Formula, Case, Theory, Remark, Cr_Cu–V_Cu pair migration barrier along [-101] [eV], Cr_Cu–V_Cu pair migration barrier along [1-21] [eV], "Em(Cr_i) along [-101], interstitial or interstitialcy [eV]", "Em(Cr_i) along [1-21], interstitial or interstitialcy [eV]"
chromium diffusion along the CSL heterointerface of Cu(111) and β-phase Si3N4(0001), "9:1 lattice match, 0° rotation, strains of -0.3% and -0.3% in Si3N4", r2SCAN, this method missed its lab check; an idealized interface, 1.07, 1.07, 1.74, 1.74